Calculated properties

With r2SCAN molecular dynamics, we obtain for one impact of a neutral 25 eV Ar atom on pristine MgO(100) (incident along the normal, aimed at a point 0.1 Å from the highest Mg atom, on a line that passes 0.10 Å from Mg at the top and 0.09 Å from O 2.1 Å below the top, slab at 0 K, depths below the host's highest atom, negative above it) (remark: the total energy wasn't well conserved; one trajectory, not a mean) an E_kin,proj(t = 1.2 fs) of 25.03 eV, an E_kin,proj(t = 7.1 fs) of 25.07 eV, an E_kin,proj(t = 13 fs) of 25.04 eV, an E_kin,proj(t = 18.9 fs) of 24.13 eV, an E_kin,proj(t = 25.3 fs) of 14.31 eV and an E_kin,proj(t = 26.8 fs) of 9.70 eV.